Calculated properties

## Rh5Cd intermetallic (P4/mmm), -1.2% strain applied along the [110] axis
HSEsol results
average DOS within approximately ±0.2 eV of the Fermi level: 0.857 states/eV per atom
E_strain: 1.627 meV per atom
uniaxial stress (+ tensile, − compressive): -3.119 GPa

## hafnium titanium vanadium nitride (HfTiVN3) (P3m1), (0001)-plane biaxial strain: -0.8%
PBEsol results
average DOS within approximately ±0.2 eV of the Fermi level: 0.481 states/eV per atom
E_strain: 1.837 meV per atom
average in-plane stress (tensile positive): -3.926 GPa

## ScMgPd6 intermetallic (P4/mmm)
SOGGA results
average DOS within approximately ±0.2 eV of the Fermi level: 0.947 states/eV per atom

## SrTiN2 (R-3m)
LDA results
average DOS within approximately ±0.2 eV of the Fermi level: 0.066 states/eV per atom
Voigt–Reuss–Hill shear modulus: 128.5 GPa
VRH-averaged elastic modulus E: 313.3 GPa
single-crystal elastic constant C11: 331.7 GPa
single-crystal elastic constant C12: 100.7 GPa
single-crystal elastic constant C13: 95.06 GPa

## C2InSeZr4 (P-6m2)
r2SCAN results
average DOS within approximately ±0.2 eV of the Fermi level: 0.199 states/eV per atom

## Hf2NbBi (P4/mmm), on the lattice of Hf2NbSb
HSE06 results
average DOS within approximately ±0.2 eV of the Fermi level: 0.469 states/eV per atom
average electron speed at the Fermi level: 5.459 10⁵ m/s

## BaSrZn (P4/mmm)
PBEsol results
average DOS within approximately ±0.2 eV of the Fermi level: 0.903 states/eV per atom
Voigt–Reuss–Hill shear modulus: 12.21 GPa
VRH-averaged elastic modulus E: 29.83 GPa
single-crystal elastic constant C11: 39.45 GPa
single-crystal elastic constant C12: 8.19 GPa
single-crystal elastic constant C13: 10.08 GPa

## Ba2ZnCu intermetallic (P4/mmm), at the lattice parameters of Ba2AuCu
PBEsol results
average DOS within approximately ±0.2 eV of the Fermi level: 1.078 states/eV per atom
Drude plasma energy ħω_p averaged over directions: 4.872 eV
Drude ħω_p (ab-plane component): 4.842 eV
c-axis unscreened plasma energy: 4.930 eV
product of resistivity and electron mean free path, averaged over directions: 10.36 10⁻¹⁶ Ω m²
in-plane ρλ product: 10.20 10⁻¹⁶ Ω m²

## BaZrPt intermetallic (P4/nmm)
HSE06 results
average DOS within approximately ±0.2 eV of the Fermi level: 0.813 states/eV per atom
Voigt–Reuss–Hill shear modulus: 21.23 GPa
VRH-averaged elastic modulus E: 55.55 GPa
single-crystal elastic constant C11: 107.2 GPa
single-crystal elastic constant C12: 41.85 GPa
single-crystal elastic constant C13: 29.65 GPa

## titanium gallium nitride (Ti2GaN) (R-3m), [1-100], [0001] shear strain component = +2.25%
r2SCAN results
average DOS within approximately ±0.2 eV of the Fermi level: 0.408 states/eV per atom
average electron speed at the Fermi level: 3.540 10⁵ m/s
E_strain: 2.116 meV per atom
τ_shear: 2.371 GPa

## TaPt8 intermetallic (I4/mmm), +0.8% strain applied along the [100] axis
r2SCAN results
average DOS within approximately ±0.2 eV of the Fermi level: 0.825 states/eV per atom
E_strain: 0.622 meV per atom
uniaxial stress (+ tensile, − compressive): 1.689 GPa

## LiRhGa2 (Fm-3m)
r2SCAN results
average DOS within approximately ±0.2 eV of the Fermi level: 0.343 states/eV per atom
average electron speed at the Fermi level: 9.038 10⁵ m/s
Drude plasma energy ħω_p averaged over directions: 7.556 eV
product of resistivity and electron mean free path, averaged over directions: 8.239 10⁻¹⁶ Ω m²

## C4SiTaV2 (P3m1)
HSE06 results
average DOS within approximately ±0.2 eV of the Fermi level: 0.417 states/eV per atom
Voigt–Reuss–Hill shear modulus: 91.21 GPa
VRH-averaged elastic modulus E: 240.9 GPa
single-crystal elastic constant C11: 373.5 GPa
single-crystal elastic constant C12: 152.9 GPa
single-crystal elastic constant C13: 147.1 GPa

## MoNiSn intermetallic (P6_3/mmc), at the lattice parameters of NbNiSn
r2SCAN-L results
average DOS within approximately ±0.2 eV of the Fermi level: 0.681 states/eV per atom
spin polarization near the Fermi level: 5.46 %
max. atomic spin moment ms: 0.985 μ_B

## Mo2VRh intermetallic (P4/mmm), at the lattice parameters of Ta2VRh
optB88-vdW results
average DOS within approximately ±0.2 eV of the Fermi level: 1.161 states/eV per atom
average electron speed at the Fermi level: 2.894 10⁵ m/s

## Ba2Rh2Zn intermetallic (R-3m), (0001)-plane biaxial strain: -1.6%
r2SCAN+SOC results
average DOS within approximately ±0.2 eV of the Fermi level: 0.657 states/eV per atom

## As2GaSb (R-3m), at the lattice parameters of GaAlAs2
HSE06 results
average DOS within approximately ±0.2 eV of the Fermi level: 0.280 states/eV per atom
average electron speed at the Fermi level: 13.76 10⁵ m/s

## CaRuCu2 (R3m)
r2SCAN+rVV10 results
average DOS within approximately ±0.2 eV of the Fermi level: 0.653 states/eV per atom
average electron speed at the Fermi level: 2.636 10⁵ m/s

## CGe6Si (R3m), -0.5% strain applied along the [0001] axis
r2SCAN+rVV10 results
average DOS within approximately ±0.2 eV of the Fermi level: 0.059 states/eV per atom
E_strain: 0.289 meV per atom
uniaxial stress (+ tensile, − compressive): -0.960 GPa

## Zr2CuPdAl2 intermetallic (C2/m)
HSE06 results
average DOS within approximately ±0.2 eV of the Fermi level: 0.406 states/eV per atom
spin polarization near the Fermi level: 3.81 %
max. atomic spin moment ms: 0.753 μ_B

## TiMoCu intermetallic (P4/nmm), (100)-plane biaxial strain: +1.5%
AM05 results
average DOS within approximately ±0.2 eV of the Fermi level: 0.550 states/eV per atom

## Co2Ge2Si (P-3m1)
HSE12s+SOC results
average DOS within approximately ±0.2 eV of the Fermi level: 0.244 states/eV per atom

## CaMgLa2 (Pmm2)
HSEsol results
remark: doubtful: it relaxed to a cell whose proportions differ from the given one's by over 8%
average DOS within approximately ±0.2 eV of the Fermi level: 1.038 states/eV per atom
average electron speed at the Fermi level: 3.297 10⁵ m/s

## titanium germanide (Ti5Ge) (Cmmm)
PBEsol results
average DOS within approximately ±0.2 eV of the Fermi level: 1.159 states/eV per atom
Drude plasma energy ħω_p averaged over directions: 2.704 eV
product of resistivity and electron mean free path, averaged over directions: 16.22 10⁻¹⁶ Ω m²